With r2SCAN+rVV10, we obtain for a C atom (in C3H8Si; bonded to 2 H and Si, and to Si of the surface) of reacted SiMe3Cl (split into C3H8Si (on N and Si), H (on N) and Cl (on Si)) on clean (0001) surface of β-Si₃N₄ (adsorption density 0.67 nm⁻²) (remark: the surface is metastable, as it has a lower form; other products may be lower) a shortest bond length C-H of 1.09 Å, a longest bond length C-H of 1.10 Å, a bond length C-Si of 1.86 Å, a bond length C-Si (to the surface) of 1.86 Å and a height above the adsorbate-free surface's top heavy atom of 1.4 Å.
Calculations on a single Ni adatom at a close-packed step of Mo(110) with RPBE (remark: the same calculation in r2SCAN+rVV10 missed its lab check on metal adatoms) yield an adsorption energy at the step's foot, from the free atom (negative if bound) of -4.467 eV.
Calculations on the dissociation of TeOF₄⁻ into TeF₄⁻ and O in the gas phase with ωB97M-V//ωB97X-D3(BJ) (remark: not checked against measurements; unsure, as CCSD(T) disagrees) yield a dissociation energy at 0 K of 3.37 eV.
Calculations on an Al atom (bonded to Cl, and to O of the surface) of intact adsorbed AlCl on hydroxylated α-Al2O3(0001), with 15.3 bridging OH per nm² (coverage 0.73 per nm²) with HSE06 ΔSCF on r2SCAN+rVV10 geometries (remark: not checked against measurements; partly dissociated, with a bond stretched by over 18%) yield a core-level Al 2p3/2 binding-energy shift (relative to Al bonded to Cl in gaseous aluminium monochloride) of -4.39 eV.